r2SCAN+rVV10 predicts that planar-constrained hexagonal h-AlN with 2.08% of the cations replaced by Li and 4.17% by Ti (σ = 0, single SQS configuration, Al45Ti2LiN48) has an average Bader charge per Al atom of 2.53 e, an average Bader charge per Ti atom of 2.07 e, an average Bader charge per Li atom of 0.87 e and an average Bader charge per N atom of -2.47 e.

r2SCAN+rVV10 gives ZrO2 in the tetragonal P42/nmc structure with Al replacing 3.12% of the cations and Cl replacing 1.56% of the anions (σ = 0, single SQS configuration, Zr31AlO63Cl) an average Bader charge per Al atom of 2.57 e, an average Bader charge per Zr atom of 2.69 e, an average Bader charge per O atom of -1.35 e and an average Bader charge per Cl atom of -0.76 e.

r2SCAN+rVV10 predicts that polar orthorhombic (Pca21) ZrO2 with Al on 12.5% of the cation sites and compensating vacancies on 3.12% of the O sites, with the dopants clustered on neighbouring sites (stress-free, Zr28Al4O62 cell) has an average Bader charge per Al atom of 2.59 e, an average Bader charge per Zr atom of 2.68 e and an average Bader charge per O atom of -1.38 e.

r2SCAN+rVV10 gives layered hexagonal Al0.67Sc0.33N (layers constrained to be planar) co-doped with 2.08% Zn on the cation sublattice and 2.08% O on the anion sublattice (σ = 0, single SQS configuration, Al31Sc16ZnN47O) an average Bader charge per Al atom of 2.51 e, an average Bader charge per Sc atom of 1.89 e, an average Bader charge per Zn atom of 1.10 e, an average Bader charge per N atom of -2.29 e and an average Bader charge per O atom of -1.47 e.